HSE06 gives La3As2Te (Immm) a V/N of 31 A^3/atom.
r2SCAN+D3(BJ)-ATM+SOC gives trigonal Ru₂CuAl₃ intermetallic (No. 156) a V/N of 14 A^3/atom.